Simulation summary

CrMoO6 (Pm); PBE+D3(BJ) (remark: doubtful: the cell and its end members may not have kept one structure); energy of mixing ΔE_mix (reference states: CrO3 and MoO3, both in space group Ama2) 5.675 meV atom⁻¹